| Compound | Symmetry | Case | Method | Calculated band gap [eV] |
|---|---|---|---|---|
| Pb5SrTe6 | No. 12 | in the SrCa5Te6 lattice | HSE06 hybrid DFT | 1.45 |
| alpha-NaFeO2-type HfN2Sr | - | biaxially strained by +1% in the (0001) plane | r2SCAN meta-GGA | 0.70 |